Simulation summary

| compound | symmetry | case | theory | result |
|---|---|---|---|---|
| Sb3 Y5 | #193 | Pb_Sb, site fraction 1/12 | DFT-r2SCAN | electronic DOS in a window of about ±0.4 eV centered on the Fermi energy 0.719 states/eV per atom |
| Ag1 Sc1 Se2(001) slab | #19 | 6.5 Å thick layer | DFT-r2SCAN | ionization potential 6.32 eV |